According to DFT-PBEsol, Sc2BC2 [I4/mmm] has a density of 3.59 g/cm³, an energy above competing phases of 29 meV/atom and a states at Fermi level of 0.36 per eV per atom.
According to DFT (r2SCAN), ScNb2MoC3H [R3m, rhombohedral] has a density of 6.84 g/cm³, an energy above competing phases of 60 meV/atom, a cohesive energy of 6.52 eV/atom and a states at Fermi level of 0.35 per eV per atom.
According to DFT (r2SCAN), Al2Ga3La2NdO12 [I41/acd, tetragonal] has a density of 5.98 g/cm³ and an energy above competing phases of 27 meV/atom.
At the r2SCAN+rVV10 level, In2Nb5Zr [P-4m2, tetragonal] shows a density of 8.54 g/cm³, an energy above competing phases of 89 meV/atom, a cohesive energy of 5.71 eV/atom and a states at Fermi level of 1.31 per eV per atom.
At the OFR2 level, Heusler Co2FeSn [Fm-3m] shows a density of 9.32 g/cm³ and a states at Fermi level of 0.48 per eV per atom.
At the DFT (r2SCAN) level, LuS2 [P21/c] shows a density of 6.93 g/cm³, an energy above competing phases of 80 meV/atom and a cohesive energy of 5.27 eV/atom.
At the r2SCAN+rVV10 level, Bi3O7Ta [C2221, orthorhombic] shows a density of 9.44 g/cm³, an energy above competing phases of 20 meV/atom and a cohesive energy of 5.22 eV/atom. Measurements on Bi3O7Ta (phase not stated) find a density of 9.327 g/cm³ (from XRD lattice parameters).
According to DFT (r2SCAN), Be2O3Zn [Cmc21, orthorhombic] has a density of 4.44 g/cm³, an energy above competing phases of 21 meV/atom and a cohesive energy of 5.44 eV/atom.
According to r2SCAN+rVV10, CsSmW2O8 [C2/c] has a density of 7.77 g/cm³ and an energy above competing phases of -32 meV/atom.
At the DFT (r2SCAN) level, Ag3Al3Zn5 [R3m, rhombohedral] shows a density of 7.12 g/cm³, an energy above competing phases of 37 meV/atom, a cohesive energy of 2.43 eV/atom and a states at Fermi level of 0.26 per eV per atom.
According to r2SCAN+rVV10, As2Rb2Zr [P42/mcm, tetragonal] has a density of 3.79 g/cm³, an energy above competing phases of 83 meV/atom and a cohesive energy of 3.52 eV/atom.
At the hybrid DFT (HSE06) level, AlPtTa [P63/mmc, hexagonal] shows a density of 14.18 g/cm³ and an energy above competing phases of 115 meV/atom.
At the DFT (r2SCAN) level, Cs4O3Sr [Pbca, orthorhombic] shows a density of 4.40 g/cm³, an energy above competing phases of 109 meV/atom and a cohesive energy of 3.10 eV/atom.
According to r2SCAN+D4, SeSi [Cmc21, orthorhombic] has a density of 3.61 g/cm³ and an energy above competing phases of 48 meV/atom.
According to r2SCAN+rVV10, rhombohedral perovskite CsGeI3 has a density of 4.61 g/cm³, an energy above competing phases of -15 meV/atom and a cohesive energy of 2.75 eV/atom.
According to r2SCAN+rVV10, In4TeSe2 [Pnnm] has a density of 6.05 g/cm³, an energy above competing phases of 15 meV/atom and a cohesive energy of 3.13 eV/atom.
According to DFT (r2SCAN), Be3Co4Ti [P4/mmm, tetragonal] has a density of 6.73 g/cm³, an energy above competing phases of 12 meV/atom, a cohesive energy of 4.62 eV/atom and a states at Fermi level of 0.38 per eV per atom.
At the r2SCAN+U level, Ba2CuO6Ta [Fm-3m, cubic] shows a density of 7.78 g/cm³ and an energy above competing phases of 52 meV/atom.
According to DFT (r2SCAN), CaNb2O6Sr [Pmn21, orthorhombic] has a density of 5.36 g/cm³, an energy above competing phases of 57 meV/atom, a cohesive energy of 6.44 eV/atom and a states at Fermi level of 0.31 per eV per atom.
According to DFT (r2SCAN), Li5Si2B12 [Cmcm] (no spin) has a density of 1.82 g/cm³, a cohesive energy of 5.02 eV/atom and a states at Fermi level of 0.062 per eV per atom.
At the vdW-DF3-opt2 level, SnMo2O8 [P21/c] shows a density of 5.41 g/cm³ and an energy above competing phases of 48 meV/atom.
According to hybrid DFT (HSE06), TbBiO3 [R3c] has a density of 8.32 g/cm³ and an energy above competing phases of 72 meV/atom.
According to DFT (r2SCAN), Fe2Ni3Pt3 [Im-3m, cubic] has a density of 14.01 g/cm³, an energy above competing phases of 35 meV/atom, a cohesive energy of 5.28 eV/atom and a states at Fermi level of 0.54 per eV per atom.
At the DFT (r2SCAN) level, CmMnCo2Sn2 [P-3m1, trigonal] shows a density of 9.60 g/cm³, an energy above competing phases of 82 meV/atom, a cohesive energy of 4.09 eV/atom and a states at Fermi level of 0.59 per eV per atom.
At the r2SCAN+U level, CuGeO3 [P21/c] shows a density of 5.98 g/cm³ and an energy above competing phases of 61 meV/atom. When CuGeO3 (Pmma) is measured, the density is 5.11 g/cm³.
At the DFT-PBEsol level, C14 Be2Mo shows a density of 6.19 g/cm³, an energy above competing phases of -106 meV/atom and a states at Fermi level of 0.33 per eV per atom. As measured, it has a density of 6.058 g/cm³ (X-ray density).
According to DFT (r2SCAN), Zn8Si18O41(BO3)2 [C2] has a density of 2.88 g/cm³ and an energy above competing phases of 32 meV/atom.
According to DFT (r2SCAN), cubic Mg2Sn has a density of 3.60 g/cm³, an energy above competing phases of -65 meV/atom and a cohesive energy of 2.49 eV/atom. In experiments on it, the density is 3.6 g/cm³ (cubic, 298 K).
At the DFT-PBEsol level, GeNb2Ta2V7 [P-3m1, trigonal] shows a density of 9.23 g/cm³, an energy above competing phases of -5 meV/atom and a states at Fermi level of 0.81 per eV per atom.
According to DFT (r2SCAN), TaW [Fd-3m] has a density of 18.07 g/cm³, an energy above competing phases of 39 meV/atom, a cohesive energy of 8.03 eV/atom and a states at Fermi level of 0.73 per eV per atom.
At the DFT (r2SCAN) level, TaGeAs [C2/m] shows a density of 9.93 g/cm³, an energy above competing phases of 135 meV/atom, a cohesive energy of 5.19 eV/atom and a states at Fermi level of 0.28 per eV per atom.
According to DFT (r2SCAN), IrRe7 [P-6m2, hexagonal] has a density of 21.29 g/cm³, an energy above competing phases of 7 meV/atom, a cohesive energy of 7.60 eV/atom and a states at Fermi level of 0.69 per eV per atom.